Within SCAN, Ge3 Pb1 Si3 Sn1 [Pm, No. 6] is found to have an energy of mixing from Sn2Ge3Si3 and Pb2Ge3Si3 in the Amm2 structure of 2.386 meV/atom.